Computed values

We ran rev-vdW-DF2 on the surface reaction BH<sub>2</sub>OC(CH<sub>3</sub>)(CHC(CH<sub>3</sub>)(O))_ads → acac_ads + BH<sub>2</sub>_ads on Cu(111) (acac: acetylacetonate) and found that its B-O separation at the saddle point for the dissociating bond is 2.40 Å, its magnitude of the imaginary frequency at the transition state in the rigid-slab approximation is 113 cm-1, its net atomic Bader charges summed over the adsorbate in the transition state is -0.79 e and its zero-point vibrational energy correction to the forward reaction barrier is -0.06 eV.
We ran LAK on r²SCAN geometries on an O atom (bonded to 2 In, 1 Ga and 1 Zn; to 1 In, 1 Ga and 1 Zn without the defect; 2.90 Å from the defect) at interstitial H (charge +1; as a hydroxyl; nearest metals In at 2.5 Å, Zn at 2.5 Å, Zn at 2.5 Å, Ga at 2.7 Å and Ga at 3.0 Å) in amorphous In-Ga-Zn-O (In:Ga:Zn = 3:1:2) (remark: such values missed their lab check; a learned potential made the glass) and found that its C_Q (e²qQ/h) of ¹⁷O is 2.69 MHz.
When the Ruddlesden–Popper (RP) compound Sr<sub>5</sub>Ti<sub>4</sub>O<sub>13</sub> ((001) film at -0.5% biaxial strain, space group Ccce) is calculated with r²SCAN+rVV10 (remark: not checked against measurements), the effective co-ordination number of titanium is 6, the greatest distance of any Ti atom from its ideal site is 0.05 Å and the greatest distance of any O atom from its ideal site is 0.15 Å.
When HCl(ads) on bare α-phase MoO<sub>3</sub>(010) (coverage 0.77 per nm², intact) is calculated with r²SCAN+rVV10 (remark: not checked against measurements), the binding energy to the surface (negative if bound) is -0.19 eV.
When (cyclopentadienyl)tris(dimethylamido)hafnium adsorbed on a full inhibitor layer of trichloro(propyl)silane (bound by Si(nPr)Cl3 + H* → SiC3H7Cl2* + HCl; 2.5 per nm²), less one molecule per cell, on amorphous HfO2 with 6.7 OH per nm² (1.19 nm² cell, gas at 10 Pa) is calculated with transition-state theory on r²SCAN+rVV10 (remark: not checked against measurements; one patch of a glass that a learned potential made; with estimated vibrations), the log10 of the equilibrium fractional coverage of the molecular (non-dissociated) precursor state at 250 °C, ignoring its reactions is -5.8.
We ran DFT (LDA) on an AbA BcB CaC AbA homostructure of 4 MoS<sub>2</sub> monolayers (sites lettered from the bottom, anions in capitals, doped by two symmetric gates, carriers at 300 K, atoms held fixed) (remark: not checked against measurements) and found that its fraction of carriers in layer 3 from the bottom at an electron density of 1×10¹³ cm⁻² is 0.21, its fraction of carriers in layer 4 from the bottom at an electron density of 1×10¹³ cm⁻² is 0.06, its fraction of carriers in layer 1 from the bottom at an electron density of 3×10¹³ cm⁻² is 0.34, its fraction of carriers in layer 2 from the bottom at an electron density of 3×10¹³ cm⁻² is 0.33, its fraction of carriers in layer 3 from the bottom at an electron density of 3×10¹³ cm⁻² is 0.23 and its fraction of carriers in layer 4 from the bottom at an electron density of 3×10¹³ cm⁻² is 0.11.
When the reaction GeH2(g) → GeH2* (addition to dangling bonds; the Ge atom bridges the two sites) at the two atoms of one dimer (bare Si and bare Si) on otherwise Cl-covered Si(001)-2×1 (2.36 nm² cell) is calculated with HSE06-D3(BJ)//r²SCAN+rVV10 (remark: not checked against measurements), the product energy relative to the isolated reactants is -3.33 eV.
We ran DFT-r2SCAN on the I1-type BSF on (0001) in Ti (P6<sub>3</sub>/mmc) (under 3% tensile strain along the plane's normal, counting the work against that constant stress) (remark: not checked against measurements) and found that its fault energy per unit area is 158 mJ/m².
We ran rev-vdW-DF2 on the reaction CHCHCHCHCCHO* + O* → CCHCHCHCCHO* + OH* on Ir(211) (remark: this method missed its lab check; a much lower path may exist) and found that its E<sub>TS</sub> − E<sub>IS</sub>, with the reactants adsorbed separately as the initial state is 2.43 eV.
We ran HSE06 on r²SCAN+rVV10 geometries on polar o-phase HfO<sub>2</sub> (Pca2_1) doped with Al on 6.25% of cation sites, with 1.56% of the O sites vacant for charge compensation and a further 1.56% vacant uncompensated (stress-free, one quasi-random Hf30Al2O62 cell) (remark: not checked against measurements) and found that its computed E<sub>g</sub> (counting any defect levels) is 2.4 eV.
We ran DFT-r2SCAN on hydrogen interstitial close to the amorphous ZrO<sub>2</sub>/amorphous Al<sub>2</sub>O<sub>3</sub> interface (0.6 Å into the amorphous Al2O3 from interface 1, bonded to 1 O at charge +1, bonded to 2 Zr at charge -1) (remark: one site in one model; the same calculation in HSE06 missed its lab check) and found that its thermodynamic charge-state transition energy (+1/-1) measured from the valence band top of amorphous ZrO<sub>2</sub> is 2.97 eV.
We ran HSE06 on r²SCAN geometries on an In atom (bonded to 5 O; to 6 O without the defect; 2.06 Å from the defect) at an O vacancy (charge +2; the missing O was bonded to 1 In and 2 Ga; nearest metals In at 2.1 Å, Ga at 2.2 Å, Ga at 2.3 Å, Ga at 2.7 Å and Ga at 3.2 Å) in amorphous oxide of In and Ga in the atomic ratio 1:1 (remark: such values missed their lab check, which had only other elements; a learned potential made the glass; includes a lasting rearrangement of the glass) and found that its C_Q (e²qQ/h) of ¹¹⁵In is 337 MHz.
We ran r²SCAN-D4//ωB97X-D3(BJ) on the gas-phase dissociative ionization e⁻ + Ta(NtBu)H3 → Ta(NtBu)H2 + H⁺ + 2 e⁻ (remark: not checked against measurements) and found that its minimum energy thermochemically required for the reaction at 0 K is 16.93 eV.
When O-vacancy defect near the interface of an amorphous SiO<sub>2</sub> film on amorphous InGaZnO<sub>4</sub> (model #2) (0.4 Å into the amorphous SiO2 from interface 1, total charge +1, reaction: H in the O vacancy → the vacancy + H on a nearby anion) is calculated with r²SCAN + transition-state theory with a kT/h prefactor (remark: one path at one site in one model; may include a change elsewhere in the stack; not checked against measurements), the log₁₀ of the forward reaction rate (s⁻¹) including zero-point energy at 125 °C is -26.3 and the log₁₀ of the forward reaction rate (s⁻¹) including zero-point energy at 400 °C is -10.1.
We ran optB88-vdW//r²SCAN+rVV10 on the reaction Ru(dmbd)(CO)3 → Ru(dmbd)(CO)2* + CO* (Ru(dmbd)(CO)3 = tricarbonyl(2,3-dimethylbutadiene)ruthenium) at a full inhibitor layer of trimethoxy(propyl)silane (bound by Si(nPr)(OMe)3 → SiC6H15O3* + ½ H2; 1.9 per nm²) on clean Ru(0001) surface (1.57 nm² cell) (remark: not checked against measurements; the inhibitors move aside, over an unknown barrier) and found that its E(adsorbed products) − E(separated reactants) is -0.75 eV.
We ran DFT-PBEsol on a 4-atom In cluster on Ta(110) (lowest form found, unreacted with the surface) (remark: the same calculation in r2SCAN+rVV10 missed its lab check) and found that its binding energy per atom relative to isolated adatoms (positive = bound) is 0.26 eV, its single-atom removal energy, referenced to an isolated adatom on the surface is 0.39 eV, its per-atom atomisation energy of the adsorbed cluster into gas-phase atoms, leaving the clean slab is 3.35 eV and its ΔE of fission into supported clusters of size 2 and 2 is 0.56 eV.
When the reaction OH* + imidazole → N2C3H3* + H2O on a-SiO<sub>2</sub> with an OH site density of 4.1 sites/nm² (1.45 nm² cell) is calculated with r²SCAN+rVV10 (remark: one patch of a glass that a learned potential made; the reference surface relaxed to a lower form; the slab has a lower form), the final-state (FS) bond length of the new Si–N bond is 1.73 Å and the final-state (FS) bond length of the new H–O bond is 0.98 Å.
When the reaction Mo(MeCp)(CO)2(NO) → Mo(MeCp)(CO)(NO)* + CO (Mo(MeCp)(CO)2(NO) = dicarbonyl(methylcyclopentadienyl)(nitrosyl)molybdenum) on Cu<sub>2</sub>O(100) slab with 5.6 bridge-bonded OH per nm² (native Cu oxide model) (1.43 nm² cell, gas at 10 Pa) is calculated with transition-state theory on optB88-vdW//r²SCAN+rVV10 (remark: r2SCAN+rVV10 missed its lab check on sticking probabilities; with estimated vibrations), the log10 of net reaction events per site per second at 150 °C, disregarding competing reactions is -9.1, the log10 of net reaction events per site per second at 250 °C, disregarding competing reactions is -7.8, the log10 of net reaction events per site per second at 350 °C, disregarding competing reactions is -6.8 and the log10 of net reaction events per site per second at 450 °C, disregarding competing reactions is -6.1.
We ran DFT-r2SCAN on polar orthorhombic (Pca21) ZrO2 with Ce on 12.5% of the cation sites ((111) film at -2% biaxial strain, one quasi-random Zr28Ce4O64 cell) (remark: not checked against measurements) and found that its unit-cell parameter a is 5.271 Å, its cell length b is 5.095 Å and its cell length c is 5.137 Å.
When the band of the symmetric N-H stretch of weakly hydrogen-bonded NH2 bonded to Hf and Si (one mode per cell) at the reacting site after the step N-HfCl3* + NH3 → N-HfCl2(NH2)* + HCl (earlier: HfCl4 binds at N-H and loses Cl as HCl) on β-Si<sub>3</sub>N<sub>4</sub>(0001) functionalized with NH<sub>2</sub> at 6.0/nm² and NH at 6.0/nm² (1.5 nm² cell) is calculated with r²SCAN+rVV10 (remark: such values missed their lab check in r2SCAN+rVV10; the product may have lower forms; rough for a hydrogen-bonded group), the Morse-estimated fundamental ν<sub>01</sub> is 3325 cm-1.
We ran ωB97M-V/SMD//B3LYP-D4 with no outer waters on the reaction [Fe(H<sub>2</sub>O)<sub>6</sub>]³⁺ + CO<sub>3</sub>²⁻ ⇌ [Fe(HCO<sub>3</sub>)(OH)(H<sub>2</sub>O)<sub>4</sub>]⁺ + H<sub>2</sub>O in aqueous solution (ligand, in any protonation state: carbonate) (remark: this method missed its lab check; the method's mean absolute error on like measurements is 8.1 log units) and found that its log10 of the complex formation constant at 25 °C is 33.6 and its standard Gibbs free energy of reaction at 25 °C is -191.9 kJ/mol.
When amorphous solid CuAl (melt-quenched) is calculated with DFT-PBEsol (remark: a learned potential made the glass), the typical nearest-neighbor distance r<sub>NN</sub> among Al atoms is 2.71 Å, the typical nearest-neighbour distance from Al to Cu is 2.45 Å and the typical nearest-neighbor distance r<sub>NN</sub> among Cu atoms is 2.47 Å.
We ran DFT-HSE06 on the Ge<sub>Ga</sub>–Va<sub>Ga</sub> complex in GaN (charge -1, spin 1/2, about Cs symmetry, nucleus: Ga with 4 N at 1.95 to 1.96 Å, 2.94 Å from the atom with the most spin) (remark: the isotropic part lacks core polarization) and found that its Fermi contact term for ⁶⁹Ga is -7.23 MHz and its ⁶⁹Ga anisotropic hyperfine parameter b (A∥ = a + 2b) is 0.31 MHz.
We ran scalar-relativistic r²SCAN on a neutral Se atom interacting with a neutral Br atom in vacuum (lowest electronic state found) and found that its HOMO level at 2.2 Å separation is -5.65 eV.
We ran DD-PBE0 on HSE06 geometries on the Va<sub>Ge</sub>–F<sub>i</sub> complex in zincblende GeSi (an ordered alloy, charge -1, spin 1, about Cs symmetry, nucleus: Si with 4 Ge at 2.39 to 2.40 Å, 2.39 Å from the atom with the most spin, mean of 2 alike) and found that its N↑ − N↓ in the atom's Voronoi cell is 0.039 electrons.
When the gas-phase reaction SiMeCl3 + NH3 → SiMeCl2(NH2) + HCl is calculated with r²SCAN-D4//PBE0-D3(BJ), the ΔrH(298 K) is 28.2 kJ/mol.
We ran PBEsol (partly with r²SCAN force constants) + T-matrix and Boltzmann transport on Li<sub>i</sub> in bixbyite In<sub>2</sub>O<sub>3</sub> (Ia-3) (charge +1, no free-carrier scattering) (remark: the same calculation in r2SCAN missed its lab check on dopants that give free carriers; the defect's scattering is probably a little low) and found that its lattice thermal conductivity κ<sub>L</sub> (300 K, 1e17 defects/cm³) is 12.8 W m-1 K-1, its lattice thermal conductivity at 300 K for a defect concentration of 1 × 10¹⁸ cm⁻³ is 12.8 W m-1 K-1, its κ<sub>L</sub> at 300 K with 1 × 10¹⁹ defects/cm³ is 12.7 W m-1 K-1, its κ<sub>ph</sub> (T = 300 K, N<sub>def</sub> = 1 × 10²⁰ cm⁻³) is 12.0 W m-1 K-1 and its κ<sub>lat</sub>(300 K) at a defect concentration of 1×10²¹ cm⁻³ is 9.25 W m-1 K-1.
When a single Mg atom on free-standing graphene with a divacancy co-doped by N and O alternating over its 4 rim sites (where it lands) is calculated with r²SCAN+rVV10 (remark: this method missed its lab check), the perpendicular distance from the mid-plane of the sheet is 0.11 Å.
When an O atom (bonded to 2 In and 2 Zn; to 2 In and 1 Zn without the defect; 3.00 Å from the defect) at an O vacancy holding two H (charge 0; as two H on metals; the missing O was bonded to 2 Ga and 2 Zn; nearest metals Ga at 1.8 Å, Zn at 2.1 Å, Ga at 2.7 Å, Zn at 2.7 Å and Zn at 3.6 Å) in InGaZnO<sub>4</sub> (amorphous, low density, 5.24 g/cm³) is calculated with DFT-r2SCAN (remark: not checked against measurements; a learned potential made the glass; includes a lasting rearrangement of the glass; with the core hole its sign may differ), the O 1s binding energy shift without final-state effects, relative to the O average in the defect-free film is 0.01 eV and the O 1s binding energy shift without final-state effects, relative to the same atom in the absence of the defect is 0.57 eV.
We ran HSE06 on r²SCAN geometries on a Ga atom (neighbours O at 1.91, 1.92, 1.94, 1.96 and 1.97 Å; nearest metal Ga at 3.15 Å; 4.36 Å from the defect) at an O vacancy (charge +1; the missing O was bonded to 4 Ga; nearest metals Ga at 1.9 Å, Ga at 2.2 Å, Ga at 2.3 Å, Ga at 2.4 Å and Ga at 3.5 Å) in amorphous oxide of In and Ga in the atomic ratio 1:5 (remark: a learned potential made the glass; it may ionize in a larger cell; this form is never the stable one in HSE06) and found that its s-projected atomic spin population (PAW sphere) is 0.008 electrons, its α minus β p-electron population in the atom's PAW sphere is 0.004 electrons and its atomic d spin population ρ<sub>d</sub> within the PAW radius is 0.001 electrons.
We ran PBEsol (partly with r²SCAN force constants) + T-matrix and Boltzmann transport on Li on Mg's site in MgO (Fm-3m) (charge -1, no free-carrier scattering, 1e20 defects/cm³) (remark: the same calculation in r2SCAN missed its lab check on dopants that give free carriers; the defect's scattering is probably a little low) and found that its average rate of phonon scattering by defects at 2 THz is 0.11 ns⁻¹, its average rate of phonon scattering by defects at 3 THz is 0.44 ns⁻¹, its average rate of phonon scattering by defects at 4 THz is 1.2 ns⁻¹, its average rate of phonon scattering by defects at 6 THz is 7.3 ns⁻¹, its average rate of phonon scattering by defects at 8 THz is 49 ns⁻¹ and its average rate of phonon scattering by defects at 12 THz is 92 ns⁻¹.
We ran B3LYP-D4/C-PCM with 12 explicit outer waters on [AlF<sub>3</sub>(OH)(H<sub>2</sub>O)]⁻(aq) (trigonal bipyramidal, singlet) and found that its mean Al–F bond distance is 1.774 Å, its average Al–O distance to the hydroxo ligands is 1.790 Å, its average aluminum–water bond length is 1.936 Å, its number of hydrogen bonds donated to outer-sphere water molecules is 2 and its count of accepted hydrogen bonds from outer-sphere water is 7.